Simulation summary

When the (10-10) surface of Fe6Ge2B (P-62m) (ending in Fe over Ge) is calculated with r²SCAN, the sphere-integrated magnetic moment of the topmost iron atoms is 2.76 μB.
We ran r²SCAN on a (10$\bar{1}$0) slab of Cr$_{6}$C$_{2}$N (P$\bar{3}$1m, #162) (outermost layer half a layer of Cr$_{2}$N, subsurface Cr$_{2}$C) and found that its γ$_{surf}$ is 2.48 J/m².
When a dilute Pd dopant in intermetallic IrSn$_{4}$ (P3$_{1}$21, #152) is calculated with r²SCAN (remark: it replaces Ir; with a chemical potential of -0.89 eV for the replaced atom), the enthalpy of dissolution of the solute from its elemental form is -0.70 eV.
When a self-trapped hole in NbO(AsO4) (P4/n) is calculated with r²SCAN, the self-trapping energy E$_{ST}$ is 0.60 eV, the level position above the VBM is 1.82 eV, the strain energy of the distorted lattice is 1.22 eV and the hopping activation energy E$_{a}$ is 0.29 eV.
We ran r²SCAN on the point defect $\mathrm{Vac_{Au}}^{0}$ in intermetallic Au$_{4}$Al (P2$_{1}$3, #198) (site 12b at 0.03 0.86 0.7, Au-rich) and found that its energy of formation is 0.39 eV.
When Cl on S's site in SiS2 (P21/c) (site 4e at 0.25 0.14 0.49) is calculated with DD-RSH-CAM (remark: further charges may be stable), the transition level ε(+/-) measured from the VBM is 3.10 eV and the transition level ε(+/-) measured down from the CBM is 1.85 eV.
When the $\mathrm{Al_{Hf}}$–$\mathrm{Y_{Zr}}$ complex in HZO (HfZrO$_{4}$) (Pc, #7) (an ordered alloy) is calculated with r²SCAN, the metastable transition level ε(-/2-) measured from the VBM is 0.58 eV.
We ran r2SCAN+rVV10 on cesium silver hafnium telluride (CsAgHfTe$_{3}$) (P2$_{1}$/m, #11) and found that its calculated E$_{gap}$ is 0.44 eV.